The reaction Hf(NMe2)4 → Hf(NMe2)3* + NMe2* (Hf(NMe2)4 = tetrakis(dimethylamido)hafnium) at a full inhibitor layer of CF3COOH (bound by CF3COOH → C2O2F3* + ½ H2; 6.3 per nm²), less one molecule per cell, on bare Ru(0001) (1.57 nm² cell, gas at 10 Pa) was studied in transition-state theory on optB88-vdW//r2SCAN+rVV10 (remark: not checked against measurements; the adsorbed precursor is ionized, so this holds only at about one per cell; the inhibitors move aside, over an unknown barrier; with estimated vibrations), where its base-10 logarithm of the per-site net rate in s⁻¹ at 150 °C, assuming no competing reactions equals -17.8, its base-10 logarithm of the per-site net rate in s⁻¹ at 250 °C, assuming no competing reactions equals -15.7 and its base-10 logarithm of the per-site net rate in s⁻¹ at 350 °C, assuming no competing reactions equals -14.3.
The reaction PhSH → SPh* + H* (by S-H scission, opening one of the surface's Si-O bonds; PhSH = benzenethiol) on methylated amorphous SiO2 with 2.8 Si-CH3/nm² and 1.4 OH/nm² (model of SiOCH) (1.45 nm² cell, gas at 10 Pa) was studied in transition-state theory on r2SCAN+rVV10 (remark: this method missed its lab check on sticking probabilities; one patch of a glass that a learned potential made; the saddle may be that of another motion; the slab may have a lower form; with estimated vibrations), where its base-10 logarithm of the per-site net rate in s⁻¹ at 150 °C, assuming no competing reactions equals -19.1, its base-10 logarithm of the per-site net rate in s⁻¹ at 250 °C, assuming no competing reactions equals -15.6, its base-10 logarithm of the per-site net rate in s⁻¹ at 350 °C, assuming no competing reactions equals -13.3 and its base-10 logarithm of the per-site net rate in s⁻¹ at 450 °C, assuming no competing reactions equals -11.6.
Within transition-state theory on rev-vdW-DF2//r2SCAN+rVV10, the reaction BuPO3H2 → O2P(OH)Bu* + H* (by O-H scission; BuPO3H2 = butylphosphonic acid) on bare Mo(110) (1.12 nm² cell, gas at 10 Pa) (remark: this method missed its lab check on sticking probabilities) is found to have a base-10 logarithm of the per-site net rate in s⁻¹ at 150 °C, assuming no competing reactions of 4.3, a base-10 logarithm of the per-site net rate in s⁻¹ at 250 °C, assuming no competing reactions of 4.3, a base-10 logarithm of the per-site net rate in s⁻¹ at 350 °C, assuming no competing reactions of 4.3 and a base-10 logarithm of the per-site net rate in s⁻¹ at 450 °C, assuming no competing reactions of 4.2.
The reaction N-H* + HfCp(NMe2)3 → N-Hf(C5H5)(NMe2)2* + HNMe2 (HfCp(NMe2)3 = (cyclopentadienyl)tris(dimethylamido)hafnium) at a full inhibitor layer of hexafluoroacetylacetone (enol) (bound by Hhfac + NH2* → C5HO2F6* + NH3; 1.7 per nm²) on amorphous Si3N4 with 4.3 NH2 and 4.3 NH per nm² (1.16 nm² cell, gas at 10 Pa) was studied in transition-state theory on r2SCAN+rVV10 (remark: not checked against measurements; a spectator ligand has slipped on or left its metal; an unconfirmed saddle; its edge-sharing tetrahedra may be unusually reactive; one patch of a glass that a learned potential made; the separated products may be too high; the slab has a lower form; with estimated vibrations), where its base-10 logarithm of the per-site net rate in s⁻¹ at 150 °C, assuming no competing reactions equals -20.3, its base-10 logarithm of the per-site net rate in s⁻¹ at 250 °C, assuming no competing reactions equals -17.2 and its base-10 logarithm of the per-site net rate in s⁻¹ at 350 °C, assuming no competing reactions equals -15.1.
The reaction C4H9S* + H2 → BuSH + H* at a full inhibitor layer of butanethiol (bound by BuSH + OH* → C4H9S* + H2O; 4.1 per nm²) on amorphous WO3 surface bearing 4.1 OH groups per square nanometer, a model of the native oxide on W metal (1.46 nm² cell, gas at 10 Pa) was studied in transition-state theory on HSE06-D3(BJ)//r2SCAN+rVV10 (remark: r2SCAN+rVV10 missed its lab check on layers' densities and losses; one patch of a glass that a learned potential made; the loss may only thin the layer), where its base-10 logarithm of the per-site net rate in s⁻¹ at 150 °C, assuming no competing reactions equals -13.4, its base-10 logarithm of the per-site net rate in s⁻¹ at 250 °C, assuming no competing reactions equals -10.4, its base-10 logarithm of the per-site net rate in s⁻¹ at 350 °C, assuming no competing reactions equals -8.4 and its base-10 logarithm of the per-site net rate in s⁻¹ at 450 °C, assuming no competing reactions equals -6.9.
The reaction MoCl5 → MoCl3* + Cl* + Cl* (in which further bonds part too) on clean (001) surface of C54-type TiSi2 (1.57 nm² cell, gas at 10 Pa) was studied in transition-state theory on optB88-vdW//r2SCAN+rVV10 (remark: r2SCAN+rVV10 missed its lab check on sticking probabilities; other bonds change too; the slab has a lower form), where its base-10 logarithm of the per-site net rate in s⁻¹ at 150 °C, assuming no competing reactions equals 4.2, its base-10 logarithm of the per-site net rate in s⁻¹ at 250 °C, assuming no competing reactions equals 4.1, its base-10 logarithm of the per-site net rate in s⁻¹ at 350 °C, assuming no competing reactions equals 4.0 and its base-10 logarithm of the per-site net rate in s⁻¹ at 450 °C, assuming no competing reactions equals 3.9.
The reaction O-H* + MoO2Cl2 → O-MoO2Cl* + HCl at a full inhibitor layer of (dimethylamino)trimethylsilane (bound by SiMe3(NMe2) + H* → SiC3H9* + C2H7N; 3.0 per nm²), less one molecule per cell, on hydroxylated (-111) surface of monoclinic ZrO2, with 4.5 bridging OH groups per nm² (1.33 nm² cell, gas at 10 Pa) was studied in transition-state theory on ωB97M-V//r2SCAN+rVV10 (remark: not checked against measurements; from a constrained structure, not a true saddle; the products lie above the transition state; with estimated vibrations), where its base-10 logarithm of the per-site net rate in s⁻¹ at 250 °C, assuming no competing reactions equals 4.2, its base-10 logarithm of the per-site net rate in s⁻¹ at 400 °C, assuming no competing reactions equals 4.2 and its base-10 logarithm of the per-site net rate in s⁻¹ at 550 °C, assuming no competing reactions equals 4.1.
Within transition-state theory on rev-vdW-DF2//r2SCAN+rVV10, the reaction [C6H6N]* + Mo(MeCp)(CO)2(NO) → [C6H6N]Mo(MeCp)(CO)(NO)* + CO (Mo(MeCp)(CO)2(NO) = dicarbonyl(methylcyclopentadienyl)(nitrosyl)molybdenum) at a full inhibitor layer of aniline (bound by aniline + OH* → C6H6N* + H2O; 4.5 per nm²) on a-Al2O3 with a surface OH coverage of 7.2 per nm² (1.11 nm² cell, gas at 10 Pa) (remark: not checked against measurements; from a constrained structure, not a true saddle; one patch of a glass that a learned potential made; the final products' energy is unknown; the slab has a lower form; with estimated vibrations) is found to have a base-10 logarithm of the per-site net rate in s⁻¹ at 150 °C, assuming no competing reactions of -55.9, a base-10 logarithm of the per-site net rate in s⁻¹ at 250 °C, assuming no competing reactions of -45.7 and a base-10 logarithm of the per-site net rate in s⁻¹ at 350 °C, assuming no competing reactions of -38.8.
Within transition-state theory on optB88-vdW//r2SCAN+rVV10, the reaction [C5H14NSi]* + SiH(NMe2)3 → NMe2* + [C5H14NSi]SiH(NMe2)2* (SiH(NMe2)3 = tris(dimethylamino)silane) at a full inhibitor layer of (dimethylamino)trimethylsilane (bound by SiMe3(NMe2) → SiC5H14N* + ½ H2; 2.0 per nm²) on bare W(110) (1.48 nm² cell, gas at 10 Pa) (remark: not checked against measurements; from a constrained structure, not a true saddle; the final products' energy is unknown; with estimated vibrations) is found to have a base-10 logarithm of the per-site net rate in s⁻¹ at 150 °C, assuming no competing reactions of -44.4, a base-10 logarithm of the per-site net rate in s⁻¹ at 250 °C, assuming no competing reactions of -36.7 and a base-10 logarithm of the per-site net rate in s⁻¹ at 350 °C, assuming no competing reactions of -31.4.
The reaction OH* + EtOH → OEt* + H2O (EtOH = ethanol) on a-Ta2O5 with a surface OH coverage of 4.7 per nm² (1.27 nm² cell, gas at 10 Pa) was studied in transition-state theory on HSE06-D3(BJ)//r2SCAN+rVV10 (remark: r2SCAN+rVV10 missed its lab check on sticking probabilities; one patch of a glass that a learned potential made; the slab has a lower form), where its base-10 logarithm of the per-site net rate in s⁻¹ at 150 °C, assuming no competing reactions equals 4.3, its base-10 logarithm of the per-site net rate in s⁻¹ at 250 °C, assuming no competing reactions equals 3.7, its base-10 logarithm of the per-site net rate in s⁻¹ at 350 °C, assuming no competing reactions equals 3.1 and its base-10 logarithm of the per-site net rate in s⁻¹ at 450 °C, assuming no competing reactions equals 2.7.
Within transition-state theory on rev-vdW-DF2//r2SCAN+rVV10, the reaction HfCl4 → HfCl3* + Cl* at a full inhibitor layer of butylamine (bound by BuNH2 + OH* → C4H10N* + H2O; 4.2 per nm²) on a-HfO2 with a surface OH coverage of 6.7 per nm² (1.19 nm² cell, gas at 10 Pa) (remark: not checked against measurements; from a constrained structure, not a true saddle; one patch of a glass that a learned potential made; other bonds change too; the product can fall back, so it assumes a further step that takes 1 s; with estimated vibrations) is found to have a base-10 logarithm of the per-site net rate in s⁻¹ at 150 °C, assuming no competing reactions of 4.2, a base-10 logarithm of the per-site net rate in s⁻¹ at 250 °C, assuming no competing reactions of 2.9 and a base-10 logarithm of the per-site net rate in s⁻¹ at 350 °C, assuming no competing reactions of 0.3.
Within transition-state theory on optB88-vdW//r2SCAN+rVV10, the reaction O-H* + butanal → O-(butanal·H)* on Cu native-oxide surrogate, Cu2O(100) with 5.6 bridging OH per square nanometer (1.43 nm² cell, gas at 10 Pa) (remark: r2SCAN+rVV10 missed its lab check on sticking probabilities; the product can fall back, so it assumes a further step that takes 1 s) is found to have a base-10 logarithm of the per-site net rate in s⁻¹ at 150 °C, assuming no competing reactions of -8.8, a base-10 logarithm of the per-site net rate in s⁻¹ at 250 °C, assuming no competing reactions of -7.4, a base-10 logarithm of the per-site net rate in s⁻¹ at 350 °C, assuming no competing reactions of -7.9 and a base-10 logarithm of the per-site net rate in s⁻¹ at 450 °C, assuming no competing reactions of -8.8.
The reaction Mo(C6H6)2 → C12H11Mo* + H* (by C-H scission) on clean Pt(111) (1.07 nm² cell, gas at 10 Pa) was studied in transition-state theory on r2SCAN+rVV10 (remark: this method missed its lab check on sticking probabilities; assumes that the H is carried off; crowded by its periodic images; its electronic state is in doubt; the adsorbed molecule has a nearly broken bond), where its base-10 logarithm of the per-site net rate in s⁻¹ at 150 °C, assuming no competing reactions equals -1.7, its base-10 logarithm of the per-site net rate in s⁻¹ at 250 °C, assuming no competing reactions equals 1.3, its base-10 logarithm of the per-site net rate in s⁻¹ at 350 °C, assuming no competing reactions equals 3.3 and its base-10 logarithm of the per-site net rate in s⁻¹ at 450 °C, assuming no competing reactions equals 4.0.
Within transition-state theory on optB88-vdW//r2SCAN+rVV10, the reaction Hf(NEtMe)4 → C12H31HfN4* + H* (by C-H scission; Hf(NEtMe)4 = tetrakis(ethylmethylamido)hafnium) at a full inhibitor layer of acetic acid (bound by AcOH → C2H3O2* + ½ H2; 6.7 per nm²), less one molecule per cell, on bare Cu(111) (1.48 nm² cell, gas at 10 Pa) (remark: not checked against measurements; a product has no bond to the surface, and might desorb; an unconfirmed saddle; assumes that the H is carried off; the inhibitors move aside, over an unknown barrier; with estimated vibrations) is found to have a base-10 logarithm of the per-site net rate in s⁻¹ at 150 °C, assuming no competing reactions of -9.5, a base-10 logarithm of the per-site net rate in s⁻¹ at 250 °C, assuming no competing reactions of -8.5 and a base-10 logarithm of the per-site net rate in s⁻¹ at 350 °C, assuming no competing reactions of -7.8.
Within transition-state theory on HSE06-D3(BJ)//r2SCAN+rVV10, the reaction O-H* + Hf(MeCp)2Me(OMe) → O-Hf(MeCp)2Me* + MeOH (Hf(MeCp)2Me(OMe) = methoxo(methyl)bis(methylcyclopentadienyl)hafnium) on a-TiO2 with a surface OH coverage of 4.1 per nm² (1.46 nm² cell, gas at 10 Pa) (remark: r2SCAN+rVV10 missed its lab check on sticking probabilities; one patch of a glass that a learned potential made; with estimated vibrations) is found to have a base-10 logarithm of the per-site net rate in s⁻¹ at 150 °C, assuming no competing reactions of 4.1, a base-10 logarithm of the per-site net rate in s⁻¹ at 250 °C, assuming no competing reactions of 4.1, a base-10 logarithm of the per-site net rate in s⁻¹ at 350 °C, assuming no competing reactions of 4.0 and a base-10 logarithm of the per-site net rate in s⁻¹ at 450 °C, assuming no competing reactions of 4.0.
Within transition-state theory on optB88-vdW//r2SCAN+rVV10, the reaction WF6 → WF5* + F* at a full inhibitor layer of bis(dimethylamino)dimethylsilane (bound by SiMe2(NMe2)2 → SiC4H12N* + C2H6N*; 1.1 per nm²), less one molecule per cell, on clean TiN(100) (1.78 nm² cell, gas at 10 Pa) (remark: not checked against measurements; its electronic state is in doubt; with estimated vibrations) is found to have a base-10 logarithm of the per-site net rate in s⁻¹ at 250 °C, assuming no competing reactions of 4.1, a base-10 logarithm of the per-site net rate in s⁻¹ at 400 °C, assuming no competing reactions of 4.1 and a base-10 logarithm of the per-site net rate in s⁻¹ at 550 °C, assuming no competing reactions of 4.0.
The reaction Hf(NMe2)4 → C8H23HfN4* + H* (by C-H scission; Hf(NMe2)4 = tetrakis(dimethylamido)hafnium) at a full inhibitor layer of (dimethylamino)trimethylsilane (bound by SiMe3(NMe2) → SiC5H14N* + ½ H2; 2.0 per nm²) on bare Co(0001) (1.47 nm² cell, gas at 10 Pa) was studied in transition-state theory on rev-vdW-DF2//r2SCAN+rVV10 (remark: not checked against measurements; an unconfirmed saddle; assumes that the H is carried off; the inhibitors move aside, over an unknown barrier; with estimated vibrations), where its base-10 logarithm of the per-site net rate in s⁻¹ at 150 °C, assuming no competing reactions equals -9.6, its base-10 logarithm of the per-site net rate in s⁻¹ at 250 °C, assuming no competing reactions equals -8.8 and its base-10 logarithm of the per-site net rate in s⁻¹ at 350 °C, assuming no competing reactions equals -8.2.